We ran r2SCAN+rVV10 on tetragonal ClGdLa₂O₄ (space group P4/mmm) and found that its calculated energy gap is 2.84 eV. When NpCoGa5 (space group P4/mmm) is calculated with r2SCAN meta-GGA, the mean atomic volume is 17.1 Å3/atom. We ran HSE06's gap, shifted by Allen-Heine-Cardona theory (r2SCAN) and a learned potential's expansion (of a structure that only it relaxed) on orthorhombic CuNa₂P (space group Cmcm) and found that its renormalized bandgap at 300 K with phonons from r²SCAN is 1.24 eV. When trigonal Li₄P₂Se₆ (space group P3̄1m) is calculated with HSE06 hybrid DFT, the calculated smallest direct gap is 2.39 eV. We ran r2SCAN+rVV10 on tetragonal NiO₂Rb₂ (space group I4/mmm) and found that its magnetization M is 0.00 Bohr magnetons per atom. When LaAuZn (space group P63/mmc) is calculated with r2SCAN meta-GGA, the calculated energy gap is 0.00 eV. We ran r2SCAN+D4 on triclinic B₄H₄S₆ (space group P1) and found that its calculated energy gap is 3.10 eV. We ran DFT (PBE) on hexagonal CuS₆TaW₂ (space group P6₃/mcm) and found that its magnetization M is 0.00 Bohr magnetons per atom. When K4CrS3 (space group Cc) is calculated with r2SCAN meta-GGA, the formation energy per atom is -1.12 eV/atom. When Tl3Au4Te3 (space group P-1) is calculated with r2SCAN+rVV10, the mass per unit volume is 10.38 g/cc, the formation energy with respect to competing phases is 19 meV/atom, the cohesive energy is 3.15 eV/atom and the electronic DOS g(E_F) is 0.20 per eV per atom. When triclinic O₁₁P₄Sr (space group P1) is calculated with DD-r2SCANH with spin-orbit coupling, the calculated energy gap is 9.46 eV. When cubic BLiRh₃ (space group Pm3̄m) is calculated with r2SCAN meta-GGA, the mass per unit volume is 8.21 g/cc, the formation energy with respect to competing phases is 233 meV/atom and the electronic DOS g(E_F) is 0.88 per eV per atom. We ran r2SCAN+D3 on Ba2HfSe4 (space group Cmce) and found that its magnetization M is 0.00 Bohr magnetons per atom. We ran DFT (PBEsol) on ZrV4As2 (space group P42/mnm) and found that its magnetization M is 0.00 Bohr magnetons per atom. We ran LAK on hexagonal potassium phosphide (space group P6₃/mmc) and found that its mass per unit volume is 1.80 g/cc and its formation energy with respect to competing phases is -39 meV/atom. When CoIBr (space group I212121) is calculated with r2SCAN meta-GGA, the formation energy per atom is -0.46 eV/atom. We ran r2SCAN meta-GGA on orthorhombic Be₆Fe₆Hf (space group Immm) and found that its maximum on-site magnetic moment is 2.58 μB, its J_s is 1.15 T, its abs(P(E_F)) is 13 % and its energy gain of the FM state over the most stable alternative spin configuration is 51 meV per magnetic atom. When TlMnCl3 (phase not stated) is measured, the density is 4.74 g/cm³ (297 K, immersion in n-dodecane). We ran r2SCAN+U on rhombohedral thallium manganese chloride (space group R3̄c) and found that its mass per unit volume is 4.80 g/cc and its formation energy with respect to competing phases is 11 meV/atom. When tetragonal CeGe₂Ir₂ (space group P4/nmm) is calculated with r2SCAN meta-GGA (remark: the magnetic order is undecided), the magnetization M is 0.16 Bohr magnetons per atom. When cubic CuI₆Rb₂Rh (space group Fm3̄m) is calculated with r2SCAN+rVV10, the mean atomic volume is 33.8 Å3/atom. In experiments on AlAsO4 (P3121), the formation enthalpy is -1431.1 kJ/mol (298.15 K). When AlAsO4 (space group I41md) is calculated with r2SCAN meta-GGA, the formation energy per atom is -2.15 eV/atom. When tetragonal N₂NaSb (space group I4̄2d) is calculated with r2SCAN meta-GGA, the formation energy per atom is 0.06 eV/atom. When monoclinic Ca₄FeO₅ (space group C2/m) is calculated with r2SCAN+U, the calculated energy gap is 2.93 eV. When monoclinic CaNa₂O₅Ti₂ (space group C2/m) is calculated with r2SCAN meta-GGA, the formation energy per atom is -2.77 eV/atom.